Formula  Case  Functional  Remark  Net Ni growth per cycle (100 °C) [atoms/nm²]  Net Si growth per cycle (100 °C) [atoms/nm²]
thermal ALD of NiSi on Ni/Si-terminated NiSi(010) (axes b < a < c) from Ni(dmap)2, then SiHCl3, then H2  doses: 10 Pa for 2 s then 100 Pa for 10 s then 100 Pa for 10 s, with 5 s purges, dmap: 1-dimethylamino-2-propoxide  a mean-field microkinetic model on r²SCAN+rVV10//rev-vdW-DF2 (worse than guessing on published processes)  this model missed its lab check; growth from the precursor alone may be false; the precursor already loosens a ligand as it lands; the model has no sink for the precursor's carbon, so any that stays limits growth; saturation is unsure, as dense layers rebuild the surface; no growth of NiSi, with solid SiO2 favoured; that may be false, as this functional puts deposition too far uphill  0.00  0.00